| Compound | Symmetry | Case | Theory | Remark | Result |
|---|---|---|---|---|---|
| HgCdO<sub>2</sub> | Pnnm | - | r2SCAN+rVV10 | - | bulk modulus K 76 GPa |
| Zn<sub>3</sub>GeO<sub>5</sub> | R-3m | - | r2SCAN | - | mean atomic volume 10.3 Å³ per atom |
| BaTi5GaN2 | P-1 | - | r2SCAN | the magnetic order is undecided | magnetic moment per atom 0.00 μB/atom |
| BaAuGaSe<sub>3</sub> | Fdd2 | - | r2SCAN | - | mean atomic volume 28.7 Å³ per atom |
| K<sub>3</sub>NaAg<sub>4</sub>(NO<sub>3</sub>)<sub>4</sub>F<sub>4</sub>(031) | Pm | - | r2SCAN | may be polar | surface energy per unit area 0.29 J/m2 |
| CuV<sub>2</sub>S<sub>4</sub> | F-43m | - | r2SCAN | - | mean atomic volume 17.0 Å³ per atom |
| Cu2TiO3(SeO3) | C2/c | - | r2SCAN+rVV10 | - | crystallographic density D<sub>x</sub> 4.71 g/cm³; ΔE vs. competing phases 36 meV atom⁻¹; E<sub>coh</sub> 4.85 eV atom⁻¹ |
| Sr<sub>2</sub>Y<sub>2</sub>O<sub>5</sub> | P2<sub>1</sub>/m | - | the learned potential PET-MAD, at its own relaxed structure and not DFT's | - | MLIP-relaxed volume 15.78 Å³ per atom; formation energy from a machine learning potential at its own optimized geometries -3.375 eV atom⁻¹; formation energy with respect to competing phases, with relaxations and energies from the same ML interatomic potential 125 meV atom⁻¹ |
| Zn2SeS | I-42d | light: 405, lifetime: 1, gap: HSE06, bands: semilocal | HSE06, with r2SCAN's spin-orbit correction | - | calculated band gap E<sub>g</sub> in the photovoltaic cell 2.83 eV |
| ScAlTiO<sub>5</sub> | Pnma | - | r2SCAN | - | ΔE vs. competing phases -1 meV atom⁻¹; E<sub>coh</sub> 6.80 eV atom⁻¹ |
| Ni<sub>2</sub>SeS | P-4 | - | r2SCAN+rVV10 | - | mean atomic volume 15.5 Å³ per atom |
| Cs4LiMgFe2(CN)12 | R-3m | - | r2SCAN | the magnetic order is undecided | maximum on-site magnetic moment 0.46 μ_B; saturation magnetisation μ_0M_s 0.02 T; magnitude of the spin polarisation P at the Fermi energy 100 %; energy of the lowest non-ferromagnetic order relative to the ferromagnetic state 0.0 meV per magnetic atom |
| beryllium fluoride (BeF<sub>2</sub>) | C2/c | - | r2SCAN0 | - | calculated bandgap 11.79 eV |
| GaV<sub>3</sub>O<sub>8</sub> | Cm | - | r2SCAN+U | - | calculated minimum vertical gap between the valence and conduction bands 0.76 eV |
| BaCu<sub>3</sub>SbO<sub>5</sub> | C2/m | - | r2SCAN | - | ΔH<sub>f</sub> -1.41 eV atom⁻¹ |
| SnN2O6 | P21 | - | r2SCAN+rVV10 | - | crystallographic density D<sub>x</sub> 3.60 g/cm³; ΔE vs. competing phases 47 meV atom⁻¹; E<sub>coh</sub> 4.11 eV atom⁻¹ |
| Sr<sub>3</sub>Ti<sub>4</sub>Si<sub>16</sub>N<sub>28</sub> | P-43m | - | r2SCAN | the magnetic order is undecided | magnetic moment per atom 0.04 μB/atom |
| ZnSnSiO<sub>5</sub> | Pnma | - | r2SCAN+rVV10 | - | mean atomic volume 12.4 Å³ per atom |
| Cs<sub>8</sub>AuTl<sub>3</sub>In<sub>5</sub>Ga<sub>3</sub> | R-3 | - | r2SCAN | - | high-frequency dielectric constant ε<sub>∞</sub> (r2SCAN) 9.39 |
| ZrOsSi | P-62m | - | r2SCAN | - | magnetic moment per atom 0.00 μB/atom |
| Cu<sub>3</sub>VS<sub>3</sub> | Cmm2 | - | r2SCAN+rVV10 | - | mean atomic volume 17.6 Å³ per atom |
| lanthanum monofluoride (LaF) | P-3m1 | ISPIN = 1 | r2SCAN | - | crystallographic density D<sub>x</sub> 5.69 g/cm³; E<sub>coh</sub> 5.35 eV atom⁻¹; total DOS at the Fermi energy 0.563 per eV per atom |
| perovskite barium zirconium sulfide | Pnma | - | HSEsol | - | magnetic moment per atom 0.00 μB/atom |
| Ca3Hf2Ge | P21/m | - | r2SCAN | - | mean atomic volume 30.1 Å³ per atom |
| Be<sub>2</sub>B<sub>2</sub>O<sub>5</sub> | C2 | - | r2SCAN | - | crystallographic density D<sub>x</sub> 3.11 g/cm³; ΔE vs. competing phases 62 meV atom⁻¹; E<sub>coh</sub> 6.46 eV atom⁻¹ |
| Ti2IrO6 | P21/c | - | SCAN | - | calculated bandgap 0.26 eV |
| Ni<sub>2</sub>O(SO<sub>4</sub>)<sub>2</sub>·9H<sub>2</sub>O | P1 | - | r2SCAN+rVV10 | - | ΔH<sub>f</sub> -1.13 eV atom⁻¹ |
| KCuFe<sub>2</sub>Se<sub>4</sub>·H<sub>2</sub>O | P4<sub>1</sub> | - | r2SCAN | - | crystallographic density D<sub>x</sub> 3.93 g/cm³; ΔE vs. competing phases 28 meV atom⁻¹; E<sub>coh</sub> 3.61 eV atom⁻¹ |
| TiGaSn | Pmmm | - | r2SCAN | - | mean atomic volume 21.5 Å³ per atom |
| CoRuO<sub>4</sub> | I4<sub>1</sub>md | - | r2SCAN+U | - | ΔH<sub>f</sub> -1.15 eV atom⁻¹ |
| NaLiCuOF<sub>2</sub> | P1 | - | r2SCAN | - | magnetic moment per atom 0.00 μB/atom |
| VPd<sub>2</sub>(101) | Immm | - | r2SCAN | - | E<sub>vac</sub> − E<sub>F</sub> 4.56 eV |